Q: What does PBEsol give for NiPd3Au3Al intermetallic in #15?
A: The ΔE_mix vs. I4/mmm Pd4Au3Al and I4/mmm Ni4Au3Al is 21.35 meV atom⁻¹.